Computed values

crystal  space group  case  functional  remark  work function [eV]
TaW2Mo  -  (010) film, about 11 Å thick (on the ordered crystal's own axes), with Nb for the outermost Mo  DFT (PBEsol)  -  4.78
orthorhombic Pd6Au5In  Immm  (001) surface, 18.7 Å film  mBEEF  -  5.24
MoCr  -  (010)-oriented film, about 11 Å thick ({110} on the underlying cubic axes), with Ta for the outermost Cr  rSCAN  -  5.11
Ag8Cu  -  (100) film, about 9 Å thick ({731} on the underlying cubic axes), with Zn for the outermost Ag  WC  -  3.88
tetragonal Sc6RuCo  I4/mmm  (100) surface, 6.7 Å film  r2SCAN meta-GGA  doubtful  3.48
MoP2  Cmc21  (100) surface, 9.4 Å film  DFT (PBEsol)  -  4.40
monoclinic V9W  P21/m  (100) surface, 14.0 Å film  HSE06 hybrid DFT  -  3.84
rhombohedral CoPd3  R-3m  (11-20) surface, 4.0 Å film  GAM  -  4.45